## B3 Be3 C3 N1 in No. 194
r²SCAN results
V/N: 7.9 Å³ per atom

## MgCuGe in F-43m
r²SCAN results
transparency bandwidth above the lowest plasmon energy: 0.31 eV
spectral width of the hyperbolic region: 0.00 eV
chroma √(a*² + b*²): 51
CIE L*: 67
a* value: 49
b*: 15